Relaxed structures from a DFT study of Al on In's site at the In core of the 90° Shockley partial in InP (F-43m)

They can include metastable forms and reference structures, such as a clean host or a free molecule. Learned potentials proposed many of the starting structures, and made any amorphous part.

The defect in the dipole's cell (AlIn287P288, charge +2), relaxed in r2SCAN:
576
Lattice="20.4103 -20.5032 0.021 22.9027 20.5032 -0.0398 0 0 16.707" pbc="T T T"
In 23.611 -16.656 0.019
P 23.507 -14.099 0.009
P 11.415 -10.677 0.025
P 28.302 -7.263 -0.001
In 8.946 -6.383 0.022
In 30.703 -6.43 0.019
P 30.783 -3.865 0.005
P 37.694 -3.933 -0.001
P 8.852 -3.824 0.025
In 3.961 -2.983 0.014
In 1.114 0.424 0.01
P 36.881 2.931 -0.006
In 17.381 3.916 -0.014
P 24.596 6.42 -0.011
P 31.879 6.355 0.038
P 17.443 6.451 -0.001
In 34.304 7.241 -0.005
In 19.837 7.291 -0.01
In 27.018 7.264 -0.003
P 12.632 9.771 -0.016
P 19.842 9.837 0
P 27.05 9.825 -0.006
In 15.028 10.618 0.028
In 22.239 10.696 -0.012
In 29.47 10.677 0.009
P 29.437 13.241 -0.011
P 22.185 13.252 -0.016
In 17.389 14.022 -0.006
In 24.589 14.103 -0.019
P 24.456 16.659 -0.035
In 19.641 17.49 -0.03
P 3.543 -0.444 0.079
In 8.19 0.454 0.073
In 31.864 3.776 0.111
P 15.002 13.166 0.085
In 14.533 0.603 0.178
In 33.187 -3.088 0.286
P 33.936 -0.618 0.901
In 12.036 0.651 1.444
P 36.008 -0.632 1.743
P 12.755 -3.726 1.941
P 11.358 3.111 1.893
In 12.67 -6.312 2.037
In 15.278 -2.945 2.041
P 30.045 -0.498 2
P 22.96 -0.434 2.033
In 25.4 0.446 1.977
In 40.86 0.444 2.047
In 6.78 3.897 2.02
In 13.749 3.966 2.003
In 9.066 7.261 2.006
P 17.63 -17.511 2.094
In 20.04 -16.652 2.102
P 19.912 -14.098 2.096
P 27.081 -14.063 2.071
In 15.028 -13.277 2.101
In 22.316 -13.242 2.096
P 15.035 -10.695 2.098
P 22.284 -10.686 2.088
P 29.451 -10.7 2.064
In 31.852 -9.896 2.082
In 10.213 -9.775 2.118
In 17.463 -9.84 2.092
In 24.681 -9.82 2.088
P 31.844 -7.361 2.088
P 17.521 -7.271 2.088
P 24.719 -7.265 2.081
P 10.232 -7.185 2.105
In 19.947 -6.418 2.083
In 27.119 -6.421 2.082
P 20.103 -3.855 2.079
P 27.225 -3.863 2.069
P 5.226 -3.817 2.111
In 36.516 -3.144 2.102
In 22.528 -2.974 2.068
In 29.622 -3.04 2.089
In 7.645 -2.918 2.142
P 15.919 -0.457 2.061
In 4.783 0.431 2.147
In 18.287 0.429 2.069
P 4.418 2.977 2.065
P 18.507 2.982 2.068
P 25.704 2.993 2.057
In 35.545 3.714 2.081
In 28.161 3.824 2.069
In 20.903 3.859 2.072
P 35.505 6.312 2.071
P 21.005 6.413 2.078
P 28.239 6.391 2.08
P 13.838 6.488 2.074
In 30.674 7.234 2.132
In 16.244 7.276 2.082
In 23.408 7.283 2.08
P 16.244 9.815 2.11
P 23.437 9.841 2.08
P 30.703 9.817 2.097
In 18.637 10.668 2.088
In 25.848 10.698 2.081
P 18.587 13.217 2.092
P 25.813 13.259 2.073
In 20.974 14.088 2.076
In 28.228 14.124 2.08
P 20.842 16.643 2.06
In 23.229 17.51 2.054
P 22.861 20.058 2.063
In 34.225 -6.54 2.219
P 33.031 2.881 2.249
P 7.243 -0.375 2.273
P 34.167 -4.003 2.408
In 32.35 0.413 2.647
P 12.318 -0.392 3.835
In 28.828 0.427 4.035
In 37.09 0.424 3.993
In 11.632 -2.871 4.082
P 26.44 -0.439 4.125
P 39.572 -0.439 4.062
In 14.711 0.426 4.093
P 14.902 2.986 4.075
P 7.878 3.095 4.146
In 17.3 3.847 4.127
In 39.292 3.833 4.134
In 10.247 3.968 4.051
P 10.251 6.498 4.115
P 24.447 16.65 4.146
In 19.642 17.525 4.136
P 21.248 -17.521 4.184
In 23.647 -16.663 4.182
P 16.276 -14.11 4.184
P 23.51 -14.111 4.182
In 18.696 -13.253 4.182
In 25.899 -13.249 4.174
P 11.418 -10.685 4.198
P 18.676 -10.692 4.178
P 25.854 -10.7 4.172
In 28.253 -9.882 4.157
In 13.831 -9.78 4.176
In 21.089 -9.836 4.176
P 21.139 -7.276 4.17
P 28.25 -7.339 4.166
P 13.86 -7.191 4.156
In 30.66 -6.594 4.183
In 16.314 -6.393 4.169
In 23.544 -6.405 4.167
In 9.03 -6.248 4.192
P 30.64 -4.071 4.161
P 37.707 -3.903 4.204
P 16.439 -3.825 4.163
P 23.685 -3.848 4.159
P 9.07 -3.635 4.197
In 3.946 -2.991 4.19
In 18.908 -2.991 4.162
In 26.092 -2.986 4.156
P 19.404 -0.459 4.169
P 3.577 -0.444 4.212
In 1.159 0.432 4.17
In 21.829 0.439 4.15
P 29.352 2.947 4.182
P 22.079 2.99 4.159
P 36.852 2.967 4.15
In 24.503 3.86 4.15
P 31.876 6.348 4.245
P 17.407 6.397 4.167
P 24.612 6.42 4.162
In 34.307 7.228 4.166
In 12.645 7.309 4.154
In 19.806 7.258 4.162
In 27.034 7.28 4.165
P 12.64 9.84 4.169
P 19.828 9.809 4.171
P 27.078 9.849 4.165
In 15.05 10.623 4.205
In 22.225 10.681 4.167
In 29.501 10.728 4.176
P 22.178 13.237 4.163
P 29.51 13.312 4.161
In 17.397 14.046 4.186
In 24.58 14.094 4.159
In 31.848 3.769 4.333
P 15.028 13.158 4.262
In 8.338 0.581 4.41
In 32.926 -3.127 4.486
P 32.251 -0.637 5.125
In 10.862 0.658 5.617
P 30.172 -0.635 5.945
P 36.126 -0.504 6.138
P 11.404 3.094 6.149
In 13.777 3.905 6.135
P 20.105 -3.855 6.247
In 29.584 -3.129 6.235
P 15.762 -0.461 6.235
In 18.231 0.432 6.229
In 40.827 0.431 6.152
In 25.356 0.458 6.244
P 18.454 2.983 6.234
In 20.879 3.848 6.238
In 28.124 3.854 6.243
P 13.834 6.44 6.228
In 9.059 7.291 6.216
In 16.232 7.264 6.25
In 23.401 7.269 6.248
P 25.807 13.243 6.245
In 20.976 14.095 6.248
In 28.221 14.101 6.243
P 20.84 16.653 6.227
In 23.228 17.521 6.231
P 22.862 20.071 6.204
P 17.611 -17.52 6.264
In 20.03 -16.665 6.269
P 19.904 -14.108 6.272
P 27.084 -14.064 6.278
In 22.311 -13.255 6.27
In 15.071 -13.23 6.272
P 15.051 -10.661 6.26
P 22.279 -10.697 6.265
P 29.449 -10.673 6.258
In 31.853 -9.871 6.285
In 10.214 -9.776 6.284
In 17.479 -9.825 6.265
In 24.675 -9.832 6.257
P 17.528 -7.261 6.253
P 24.707 -7.279 6.257
P 31.846 -7.335 6.296
P 10.229 -7.183 6.279
In 27.111 -6.456 6.256
In 19.954 -6.415 6.258
In 12.663 -6.311 6.262
P 27.19 -3.902 6.253
P 5.213 -3.846 6.269
P 12.727 -3.713 6.269
In 36.509 -3.05 6.275
In 15.241 -3.004 6.276
In 22.532 -2.98 6.25
In 7.625 -2.947 6.266
P 22.942 -0.439 6.258
In 4.671 0.43 6.336
P 4.396 2.981 6.266
P 25.68 3.002 6.251
In 35.64 3.839 6.281
In 6.759 3.896 6.257
P 20.991 6.403 6.251
P 28.228 6.414 6.262
P 35.555 6.4 6.256
In 30.66 7.262 6.308
P 16.242 9.804 6.292
P 23.431 9.827 6.253
P 30.698 9.838 6.272
In 18.638 10.653 6.26
In 25.844 10.682 6.252
P 18.596 13.201 6.264
In 34.237 -6.527 6.365
P 7.062 -0.445 6.382
P 33.218 2.937 6.431
P 34.192 -3.985 6.483
In 33.845 0.461 6.82
P 10.861 -0.348 8.127
In 29.129 0.432 8.188
In 37.365 0.401 8.17
In 25.889 -13.198 8.348
P 25.873 -10.652 8.348
In 28.273 -9.814 8.344
P 21.14 -7.27 8.35
P 28.304 -7.263 8.35
P 13.886 -7.231 8.331
In 16.331 -6.42 8.348
In 23.55 -6.405 8.348
P 16.479 -3.853 8.342
P 23.695 -3.843 8.34
In 18.931 -3 8.339
In 26.105 -2.968 8.337
In 11.305 -2.902 8.297
P 19.335 -0.455 8.337
P 39.753 -0.455 8.284
P 26.639 -0.438 8.255
In 21.758 0.44 8.328
In 15.064 0.679 8.323
P 36.883 2.933 8.347
P 7.936 2.986 8.334
P 22.047 2.988 8.334
P 29.386 2.974 8.308
P 14.891 3.15 8.316
In 39.3 3.848 8.328
In 10.26 3.943 8.253
In 17.351 3.901 8.331
In 24.476 3.866 8.335
P 17.412 6.435 8.347
P 24.592 6.42 8.343
P 10.251 6.471 8.307
In 34.304 7.244 8.348
In 12.653 7.263 8.32
In 19.82 7.274 8.342
P 12.65 9.797 8.338
P 27.054 9.83 8.347
In 22.232 10.688 8.342
P 22.183 13.246 8.338
P 29.452 13.258 8.342
In 17.395 14.027 8.348
In 24.588 14.101 8.334
P 24.463 16.659 8.318
In 19.643 17.492 8.323
P 21.229 -17.524 8.362
In 23.621 -16.657 8.369
P 16.282 -14.096 8.364
P 23.512 -14.101 8.36
In 18.702 -13.245 8.363
P 11.413 -10.673 8.378
P 18.676 -10.683 8.358
In 13.838 -9.809 8.354
In 21.091 -9.832 8.354
In 8.964 -6.359 8.372
In 30.703 -6.429 8.372
P 30.783 -3.865 8.358
P 37.696 -3.93 8.352
P 8.883 -3.788 8.375
In 3.971 -2.983 8.366
P 3.555 -0.443 8.436
In 1.122 0.427 8.364
In 8.31 0.431 8.405
P 31.88 6.356 8.393
In 27.017 7.267 8.352
P 19.833 9.823 8.353
In 15.044 10.634 8.381
In 29.474 10.689 8.363
P 15.008 13.178 8.439
In 31.865 3.777 8.465
In 33.187 -3.087 8.64
P 33.936 -0.617 9.254
P 36.008 -0.63 10.096
P 12.724 -3.747 10.322
In 25.384 0.443 10.336
In 11.499 0.66 10.331
P 17.634 -17.509 10.447
P 19.915 -14.099 10.449
P 27.08 -14.054 10.424
In 22.32 -13.245 10.449
P 15.034 -10.693 10.447
P 22.288 -10.689 10.441
P 29.447 -10.668 10.43
In 31.857 -9.891 10.438
In 17.463 -9.837 10.447
In 24.685 -9.824 10.442
P 31.846 -7.357 10.442
P 17.518 -7.265 10.449
P 24.722 -7.27 10.435
In 19.947 -6.417 10.438
In 27.123 -6.429 10.438
In 12.66 -6.339 10.398
P 20.098 -3.853 10.437
P 27.229 -3.871 10.424
In 15.232 -3 10.398
In 22.527 -2.977 10.424
In 29.624 -3.042 10.444
P 15.742 -0.451 10.441
P 30.051 -0.502 10.355
P 22.936 -0.435 10.401
In 18.212 0.433 10.431
In 40.856 0.446 10.396
P 4.402 2.976 10.431
P 18.451 2.983 10.429
P 25.696 2.989 10.407
P 11.351 3.152 10.435
In 35.546 3.714 10.433
In 28.157 3.821 10.421
In 6.753 3.91 10.4
In 20.873 3.852 10.424
P 35.506 6.312 10.423
P 20.988 6.406 10.433
P 28.236 6.388 10.433
P 13.824 6.46 10.43
In 9.05 7.301 10.39
In 16.234 7.263 10.446
In 23.396 7.278 10.432
P 23.432 9.836 10.433
In 18.633 10.66 10.444
In 25.845 10.697 10.434
P 18.586 13.211 10.445
P 25.815 13.26 10.426
In 20.972 14.084 10.429
In 28.231 14.126 10.432
P 20.843 16.639 10.412
In 23.23 17.509 10.405
P 22.854 20.055 10.406
In 20.046 -16.652 10.456
In 15.029 -13.275 10.453
In 10.208 -9.779 10.472
P 10.22 -7.188 10.463
P 5.234 -3.812 10.466
In 36.517 -3.143 10.455
In 7.652 -2.914 10.497
In 4.819 0.436 10.487
In 13.764 3.935 10.473
In 30.671 7.232 10.485
P 16.239 9.803 10.464
P 30.699 9.815 10.451
In 34.227 -6.537 10.573
P 7.302 -0.363 10.604
P 33.033 2.881 10.603
P 34.167 -4.001 10.761
In 32.354 0.413 11.002
In 37.09 0.424 12.347
P 12.329 -0.468 12.412
P 39.572 -0.44 12.413
In 28.828 0.425 12.385
P 21.247 -17.521 12.542
P 16.276 -14.11 12.535
P 23.509 -14.11 12.538
In 18.697 -13.254 12.534
In 25.897 -13.248 12.534
P 18.677 -10.693 12.53
P 25.855 -10.7 12.529
In 28.252 -9.881 12.534
In 13.833 -9.787 12.53
In 21.09 -9.838 12.528
P 21.141 -7.278 12.521
P 28.251 -7.339 12.529
P 13.86 -7.198 12.514
In 30.661 -6.594 12.538
In 16.308 -6.379 12.528
In 23.546 -6.41 12.52
P 30.642 -4.072 12.516
P 23.686 -3.853 12.511
P 16.42 -3.801 12.527
In 3.944 -2.988 12.544
In 11.593 -2.966 12.488
In 18.896 -2.985 12.516
In 26.093 -2.991 12.508
P 3.569 -0.442 12.53
P 19.3 -0.44 12.546
P 26.442 -0.444 12.473
In 1.153 0.432 12.507
In 21.757 0.435 12.499
P 29.351 2.945 12.532
P 14.896 3.005 12.531
P 22.062 2.984 12.502
P 36.852 2.967 12.503
P 7.854 3.115 12.521
In 39.293 3.833 12.486
In 17.306 3.854 12.534
In 24.49 3.853 12.496
P 17.4 6.401 12.533
P 24.605 6.414 12.511
P 10.244 6.53 12.492
In 34.307 7.226 12.518
In 12.65 7.304 12.525
In 19.803 7.257 12.524
In 27.028 7.275 12.516
P 12.642 9.836 12.523
P 19.825 9.808 12.528
P 27.073 9.844 12.517
In 22.223 10.679 12.522
In 29.495 10.721 12.531
P 22.177 13.236 12.516
P 29.5 13.305 12.517
In 17.397 14.045 12.539
In 24.58 14.094 12.512
P 24.446 16.65 12.498
In 19.642 17.524 12.487
In 23.646 -16.662 12.554
P 11.418 -10.688 12.55
In 9.018 -6.263 12.559
P 37.707 -3.904 12.556
P 9.039 -3.648 12.571
In 14.703 0.467 12.589
In 10.205 4.014 12.592
P 31.875 6.347 12.596
In 15.051 10.621 12.562
P 15.028 13.156 12.614
In 31.848 3.767 12.685
In 32.927 -3.127 12.841
In 8.358 0.607 12.768
P 32.253 -0.637 13.479
In 10.809 0.644 14.136
P 30.172 -0.634 14.297
P 36.127 -0.505 14.492
In 40.828 0.429 14.503
P 22.865 20.072 14.55
P 17.606 -17.522 14.618
In 20.024 -16.666 14.624
P 19.903 -14.109 14.625
P 27.077 -14.06 14.639
In 22.309 -13.254 14.625
In 15.072 -13.233 14.625
P 15.052 -10.664 14.614
P 22.277 -10.696 14.619
P 29.452 -10.691 14.63
In 31.851 -9.877 14.641
In 10.213 -9.784 14.638
In 17.478 -9.823 14.614
In 24.674 -9.832 14.614
P 17.528 -7.258 14.601
P 24.707 -7.279 14.612
P 10.227 -7.194 14.639
In 27.109 -6.452 14.615
In 19.954 -6.413 14.606
In 12.668 -6.332 14.629
P 20.102 -3.853 14.593
P 27.19 -3.899 14.608
P 5.204 -3.843 14.625
P 12.741 -3.741 14.646
In 29.584 -3.128 14.589
In 36.509 -3.052 14.629
In 22.528 -2.98 14.598
In 7.606 -2.916 14.647
In 15.242 -2.932 14.646
P 22.928 -0.438 14.583
In 25.345 0.458 14.581
P 4.403 2.984 14.636
P 18.481 2.975 14.604
P 25.676 3.001 14.595
In 20.891 3.845 14.595
In 35.639 3.838 14.633
In 13.761 3.893 14.634
In 28.121 3.851 14.591
P 13.829 6.433 14.594
P 20.996 6.402 14.606
P 28.225 6.41 14.612
P 35.555 6.398 14.609
In 9.062 7.269 14.62
In 16.228 7.259 14.627
In 23.403 7.269 14.601
P 16.239 9.801 14.648
P 23.432 9.827 14.607
P 30.696 9.832 14.625
In 18.635 10.653 14.618
In 25.844 10.682 14.606
P 18.595 13.201 14.618
P 25.803 13.242 14.599
In 20.974 14.095 14.601
In 28.216 14.103 14.6
P 20.838 16.653 14.58
In 23.226 17.521 14.583
P 31.845 -7.34 14.65
In 34.236 -6.53 14.719
P 7.009 -0.415 14.703
In 4.629 0.428 14.665
In 18.119 0.433 14.653
P 11.348 3.11 14.68
In 6.769 3.9 14.658
In 30.659 7.258 14.66
P 34.192 -3.988 14.837
P 15.659 -0.39 14.76
P 33.217 2.936 14.784
In 33.846 0.461 15.175
P 10.55 -0.465 16.436
In 29.126 0.434 16.537
In 37.367 0.399 16.525
In 11.269 -2.932 16.634
P 39.757 -0.456 16.639
P 26.635 -0.433 16.595
P 21.221 -17.526 16.717
P 16.28 -14.098 16.719
In 18.7 -13.246 16.716
In 25.885 -13.198 16.71
P 18.675 -10.683 16.707
P 25.87 -10.651 16.705
In 13.841 -9.815 16.711
In 21.089 -9.83 16.707
In 28.272 -9.813 16.703
P 21.138 -7.268 16.699
P 13.894 -7.242 16.691
In 16.334 -6.411 16.697
In 23.547 -6.402 16.699
P 16.485 -3.853 16.684
P 23.693 -3.84 16.689
In 18.931 -2.997 16.69
In 26.101 -2.962 16.688
P 19.371 -0.462 16.671
In 21.774 0.442 16.665
P 8.071 3.046 16.689
P 22.069 2.989 16.686
P 29.384 2.975 16.659
P 15.008 3.109 16.685
In 39.296 3.846 16.682
Al 10.271 3.915 16.654
In 24.489 3.867 16.686
P 10.248 6.302 16.661
In 12.62 7.231 16.681
